Calculated properties

Compound & Space group & Case & Functional & Remark & Result \\
\hline
Rb & Im-3m & ε$_{biax}$ = -1.6% in the (001) plane & PBE+SOC & doubtful & energy relative to the unstrained cell 0.531 meV/atom \\
ordered Sc$_{0.5}$Ga$_{0.5}$YN$_2$ & R-3m & fixed ScIn$_2$GaN$_4$ cell & DFT-PBEsol & - & mean distance to the nearest neighbour 2.219 Å; mean distance from the Y site to its 6 nearest neighbours 2.313 Å \\